amorphous-phase InGaZnO4, reaction Zn-O + H2S → Zn-SH + H-O of one molecule with one Zn-O bond, at one 1.97 Å bond picked for a low transition state and for a low product, with the attacked Zn bonded to 4 O, and the leaving O to 2 Zn and 2 In at angles of 84°, 113° and 166° to the bond | PBE0-D3(BJ) on r2SCAN+rVV10 geometries (remark: barely checked against measurements; a learned potential made the glass; other bonds change too; probably about 0.2 eV too low, to judge by coupled cluster on molecules; the search is unsure in glasses with a metal; the attacked bond doesn't fully break) | E(TS) − E(free molecule) − E(empty glass) 1.15 eV